r2SCAN+rVV10 gives a lone Ru adatom on the In-alloyed Cu(111) surface, with In in 25% of top-layer sites (remark: functionals disagree on its spin; the added element's arrangement is assumed) a d_min(adatom–Cu) at the saddle point of the lowest-energy hopping path of 2.29 angstrom, a height h at the TS of the most favorable hop, above the top atom of the clean surface of 1.18 angstrom, a Bader charge at the saddle point for the most favorable hop of -0.12 e and an abs(ms) of the adatom from Hirshfeld partitioning, saddle point of the lowest-barrier hop of 2.00 μ_B. DFT-r2SCAN predicts that an In atom (with a share of the trapped electrons; neighbours O at 2.17, 2.19, 2.23 and 2.28 Å; nearest metal Zn at 2.66 Å; 1.89 Å from the defect) at an O vacancy (charge 0; the missing O was bonded to 1 In, 1 Ga and 2 Zn; nearest metals Zn at 1.6 Å, In at 1.9 Å, Zn at 2.3 Å, Ga at 2.5 Å and Zn at 3.2 Å) in amorphous multicomponent oxide with In, Ga and Zn cations in a mole ratio of 1:1:2 (remark: a learned potential made the glass; it may ionize in a larger cell; includes a lasting rearrangement of the glass) has a change in atomic-sphere s occupancy Δns (same atom, with the defect minus without) of 0.16. binary-encounter-Bethe (BEB) theory on Hartree-Fock orbitals with an ωB97M-V threshold gives gaseous OMCTS (name: octamethylcyclotetrasiloxane) (remark: not checked against measurements) a total electron ionization cross section at 10 eV of 0.0349 Å², a total electron ionization cross section at 12 eV of 0.799 Å², a total electron ionization cross section at 15 eV of 2.90 Å², a total electron ionization cross section at 20 eV of 11.4 Å², a total electron ionization cross section at 30 eV of 24.3 Å² and a total electron ionization cross section at 50 eV of 35.5 Å². r2SCAN+rVV10 gives layered hexagonal AlN alloyed with Sc (16.7% of the cation sublattice), flat layers imposed (relaxed lattice parameters and positions (zero stress), one Al40Sc8N48 SQS, no configurational averaging) (remark: the same calculation in HSE06 missed its lab check) a theoretical bandgap energy (counting any defect levels) of 2.56 eV. DFT-PBEsol predicts that P21/c HfO2 co-doped with 6.25% V on the cation sublattice and 3.12% N on the anion sublattice (relaxed lattice parameters and positions (zero stress), one Hf30V2O62N2 SQS, no configurational averaging) (remark: not checked against measurements) has a pseudocubic short-axis length of 5.094 angstrom, an intermediate edge length of the pseudocubic cell of 5.150 angstrom and a largest pseudocubic lattice parameter of 5.269 angstrom. ωB97M-V/C-PCM//B3LYP-D4 gives HF2⁻-induced Si–C bond scission in Si(OSiH3)3–CH3 (low-k OSG cluster model) in aqueous solution (3 extra explicit H2O, [etchant] = 1 M, associative pathway) (remark: this method missed its lab check; the change with temperature is unreliable) a log10 of the reaction rate per bond in 1/s from the Eyring equation at 80 °C with 1 M etchant of -14.0. HSE06 on r2SCAN+rVV10 geometries gives wz-Al0.67Sc0.33N with a cation-site Y concentration of 4.17% (unstressed, one Al30Sc16Y2N48 SQS, uniform polarity inversion across the flat-layer hexagonal state) a theoretical bandgap energy (at the transition state) of 2.62 eV. ωB97M-V//r2SCAN+rVV10 gives the reaction N-Hf(NEtMe)3* + NH3 → N-Hf(NH2)(NEtMe)2* + HNEtMe (co-reactant's ligand exchange; following N-H* + Hf(NEtMe)4 → N-Hf(NEtMe)3* + HNEtMe; the grafted Hf is bonded to one NH and one NH2 of the surface) on β-Si3N4(0001) with mixed NH2 (6.0 per nm²) and NH (6.0 per nm²) termination (1.50 nm² surface cell) (remark: r2SCAN+rVV10 missed its lab check on barriers) an activation barrier relative to the adsorbed state of 1.03 eV, a ΔE‡ measured from the infinitely separated reactants of 0.41 eV and a ΔE‡_rev (adsorbed products) of 0.43 eV. RPBE ΔSCF on r2SCAN+rVV10 geometries gives an O atom (bonded to H and C) of gaseous 2,2,2-trifluoroethanol (CF3CH2OH) (isolated molecule) an O 1s BE (vs. E_vac, one-point calibration to experiment) of 539.77 eV and an O 1s core-level shift with respect to O bound to 2 H atoms in gaseous H2O of -0.13 eV. r2SCAN-D4/SMD//B3LYP-D4 with 12 explicit outer waters predicts that the substitution of C2H2N3⁻ for H2O in aqueous [In(H2O)6]³⁺ to form [In(C2H3N3)(OH)(H2O)4]²⁺ (ligand, in any protonation state: 1,2,4-triazole) (remark: the same calculation in ωB97M-V/SMD missed its lab check; the method's mean absolute error on like measurements is 1.9 log units) has a decadic logarithm of the complexation constant at 25 °C of 6.9. RPBE on rescaled rev-vdW-DF2 geometries predicts that Si-terminated IrSi(011) with one Ir atom 0.6 Å below the surface replaced by Mg (b < a < c setting, Mg relaxes off-site) (remark: the same calculation in rev-vdW-DF2 missed its lab check on pure metals) has a substitutional formation energy E_form (Mg supplied by solid magnesium, Ir removed to solid iridium) of 0.32 eV and an energy change on moving the impurity to this site from an equivalent site 3.5 Å below the surface of -0.31 eV. rev-vdW-DF2 on r2SCAN+rVV10 geometries gives one Pb atom on free-standing monolayer 1T-ZrS2 with two S vacancies, one in each face and as close as they can be (remark: the same calculation in r2SCAN+rVV10 missed its lab check; the empty opening is metastable) an Eb at the lowest-energy site, relative to the free atom (positive = bound) of 2.82 eV and an energy at the most stable site relative to an adatom on the pristine sheet of -0.23 eV. transition-state theory on optB88-vdW//r2SCAN+rVV10 gives the reaction O-H* + Ru(tmm)(CO)3 → O-Ru(CO)3(tmm·H)* (Ru(tmm)(CO)3 = tricarbonyl(trimethylenemethane)ruthenium) at a full inhibitor layer of acetic acid (bound by AcOH + OH* → C2H3O2* + H2O; 4.1 per nm²), less one molecule per cell, on amorphous TiO2 with 4.1×10¹⁴ OH/cm² (1.46 nm² periodic slab, gas held at 10 Pa) (remark: not checked against measurements; one patch of a glass that a learned potential made; with estimated vibrations) an Arrhenius activation energy of the reaction from the adsorbed state at 250 °C of 1.00 eV, a log10 of the rate constant from the adsorbed state in s⁻¹ at 250 °C of 2.7, a log10 of the backward rate constant (s⁻¹) at 250 °C of 1.1 and a log10 of forward reaction events per site per second at 250 °C, disregarding the reverse reaction of -2.3. DFT-r2SCAN predicts that Nb_Ti in a-Ti42C17N41 (avg. over sites) (remark: not checked against measurements; a learned potential made the glass; sites were chosen for an easy hop of the host's atom) has a binding energy with an adjacent titanium vacancy, positive when binding is favorable of 0.08 eV, a vacancy-mediated migration barrier into an adjacent Ti vacancy of 1.84 eV and a vacancy-hop activation energy relative to Ti self-diffusion (migration barrier difference minus binding energy) of 0.35 eV. DFT-HSE06 predicts that LuAlB4 (space group Cmmm) (r2SCAN structure, axes c < a < b) has a ballistic conductance per unit area across the (001) plane of 0.485 ×10¹⁵ S/m², a ballistic conductance per unit area across the (100) plane of 0.263 ×10¹⁵ S/m², a ballistic conductance per unit area across the (010) plane of 0.218 ×10¹⁵ S/m², a ballistic conductance per unit area across the (110) plane of 0.262 ×10¹⁵ S/m², a ballistic conductance per unit area across the (101) plane of 0.453 ×10¹⁵ S/m² and a ballistic conductance per unit area across the (011) plane of 0.462 ×10¹⁵ S/m². r2SCAN+rVV10 predicts that WCl5 adsorbed on clean Co(0001) surface (0.84 nm² supercell) (remark: its electronic state is in doubt) has a minimum W(molecule)–Co(surface) distance of 2.46 angstrom, a minimum Cl(molecule)–Co(surface) distance of 2.32 angstrom, an adsorption-induced elongation of the molecule's longest-stretched W-Cl bond of 12 % and an adsorbate net charge from Bader analysis of -1.13 e. DFT-PBEsol predicts that tetragonal (P42/nmc) ZrO2 with Sr on 3.12% of the cation sites and compensating vacancies on 1.56% of the O sites (clamped to the polar phase's (111) plane at -2% biaxial strain, in its own lowest orientation, one quasi-random Zr31SrO63 cell) (remark: not checked against measurements; the tetragonal cell has distorted in this method) has a theoretical bandgap energy (counting any defect levels) of 3.98 eV. DFT-HSE06 predicts that Ca4In2N (space group #141) (r2SCAN-relaxed structure) has a vF (Fermi-surface average) of 6.20 ×10⁵ m/s. RPBE//r2SCAN+rVV10 gives the reaction Al* + 3 F* + 2 H2(g) → Al vacancy + AlH2F(g) + 2 HF(g) at a top Al atom (originally bonded to 5 F) on surface site with coordination number 5 on α-AlF3(01-12) (1.92 nm² surface cell) (remark: r2SCAN+rVV10 missed its lab check on which materials etch) a net reaction energy per atom removed of 6.32 eV. r2SCAN on r2SCAN+rVV10 geometries predicts that the reaction Si-Si + HF → Si-F + H-Si of one molecule with one Si-Si bond in amorphous hydrogenated silicon with 10 at.% hydrogen content (simulated as H12Si108) (mean value for 2 representative bonds) (remark: barely checked against measurements; a learned potential made the glass; probably about 0.2 eV too low, to judge by coupled cluster on molecules; many such bonds gave no path) has an Ea (from the molecule's lowest state next to the bond) of 0.68 eV. r2SCAN + T-matrix and Boltzmann transport predicts that a substitutional hydrogen impurity at the oxygen site (H_O) in baddeleyite-type HfO2 (threefold-coordinated O site, -1 charge state, off-center H, free-carrier scattering neglected, defect concentration 1×10²⁰ cm⁻³, directionally averaged) (remark: this method missed its lab check on dopants that give free carriers; the defect's scattering is probably a little low; the change in the bonds probably reaches beyond the atoms calculated; the host's anharmonic force constants fit less well than usual) has a lattice thermal conductivity at 300 K with defect scattering from force-constant changes only of 9.85 W/mK. RPBE//rev-vdW-DF2 predicts that the reaction 2 NH* → NH2* + N* on Mo/N-terminated β-Mo2N(001) (remark: not checked against measurements) has a reaction energy for separately adsorbed reactants and products of 0.10 eV. LAK + Boltzmann transport with a constant relaxation time predicts that Sc3MgRu2 (space group #123) (r2SCAN-relaxed structure) (remark: the same calculation in r2SCAN missed its lab check on Hall coefficients for a constant mean free path) has a low-field ordinary Hall constant at 295 K for a field applied along the a direction (positive if hole-like) of 2.71 ×10⁻¹⁰ m³/C, a 295 K low-field ordinary Hall coefficient (B along c, electrons negative, holes positive) of -0.056 ×10⁻¹⁰ m³/C and a directionally averaged low-field Hall coefficient R0 at T = 295 K of 1.79 ×10⁻¹⁰ m³/C. HISS predicts that oxygen interstitial (O_i) in amorphous Ga-Zn oxide with Ga:Zn = 5:1 (where at net charge 0 the defect is a peroxide dumbbell, its two O ends bound to Ga at 1.93/1.95 Å and 2.02/2.04 Å respectively) (remark: a learned potential made the glass; not checked against measurements, and a related check on crystals missed; a single hole may be bound too weakly; one site in one model; includes a lasting rearrangement of the glass) has an effective electron–electron correlation energy U of -0.52 eV. rev-vdW-DF2 predicts that the dissociation step *CCC → *C2 + *C on the (10-15) facet of Ru has a stretched C–C distance of the dissociating bond in the transition state of 1.91 angstrom, a transition-state imaginary-mode wavenumber with immobile slab atoms, sign dropped of 514 cm-1, a net atomic Bader charges summed over the adsorbate in the transition state of -1.36 e and a ZPE(TS) − ZPE(reactant state) of -0.07 eV. harmonic transition-state theory on r2SCAN+rVV10//rev-vdW-DF2 predicts that the reaction HI* → H* + I* on Sc/Si-terminated ScSi(010) (axes c < a < b) (remark: the same calculation in rev-vdW-DF2 missed its lab check on barriers; the saddle is mainly another motion than the bond's breaking) has a log10 of the forward rate coefficient in s⁻¹ at 200 °C of 11.7, a log10 of the forward rate coefficient in s⁻¹ at 300 °C of 11.9, a log10 of the forward rate coefficient in s⁻¹ at 400 °C of 12.1 and a reactive sticking coefficient at 300 °C (log10) of 0.0. DFT-HSE06 gives Fe interstitial inside the layer of free-standing monolayer 2H-WS2 (remark: the same atoms are lower as another defect; one charge is never the lowest in HSE06 (negative U); such values missed their lab check) a (1+/0) thermodynamic transition level above the valence band edge of 1.42 eV, a donor ionization energy (1+/0) of 0.95 eV, a CTL (+1/0) w.r.t. vacuum of -4.70 eV, an acceptor ionization energy (0/1−) of 1.40 eV, a (0/1−) thermodynamic transition level below the conduction band edge of 0.96 eV and a CTL (0/-1) w.r.t. vacuum of -4.72 eV. DFT-HSE06 gives interstitial silicon (Si_i) in zinc-blende SiGe (an ordered alloy, charge -1, spin 1/2, about C1 symmetry, nucleus: Ge with 2 Ge at 2.39 to 2.59 Å and 2 Si at 2.53 to 2.55 Å, part of the defect and with the most spin) (remark: the state is in doubt; probably depends on the cell's size) a spin-up minus spin-down electron count in the atom's Voronoi cell of 0.152 electrons, a net s-electron spin within the atom's projector augmented-wave sphere of 0.002 electrons and an integrated p spin density inside the atomic PAW sphere of 0.082 electrons. HSE06 ΔSCF on r2SCAN geometries predicts that a Zn atom (with a share of the trapped electrons; neighbours O at 1.89, 1.98 and 2.00 Å; nearest metal In at 2.68 Å; 2.27 Å from the defect) at an O vacancy holding one H (charge -1; as H on metal; the missing O was bonded to 1 In, 1 Ga and 2 Zn; nearest metals Ga at 2.0 Å, In at 2.1 Å, Zn at 2.3 Å, Zn at 2.4 Å and In at 3.6 Å) in amorphous InGaZnO4 (remark: not checked against measurements; a learned potential made the glass; it may ionize in a larger cell; metals trap two of the electrons, and in HSE06 such forms are almost never as stable as charge +1; without the cell's charged background, about 0.2 eV higher per unit of positive charge) has a Zn 2p binding energy relative to the average for zinc in the defect-free film of -0.54 eV. r2SCAN-D4//ωB97X-D3(BJ) predicts that the gas-phase dissociative electron attachment e⁻ + Zn(OH)(acac) → Zn(acac)⁻ + OH (acac: acetylacetonato) (remark: not checked against measurements) has a thermochemical threshold at 0 K of 2.82 eV. optB88-vdW//rev-vdW-DF2 predicts that dissociation of adsorbed C2H4 into 2 adsorbed CH2 on the Si-terminated tetragonal MoSi2(112) surface (remark: not checked against measurements) has a reaction energy for separately adsorbed reactants and products of 0.15 eV. r2SCAN with HSE06 band edges predicts that K on Si's site in Si2ON2 (space group Cmc21) has a maximum stable charge state, q_max of 2 e and a lower end of the stable charge-state range of -3 e.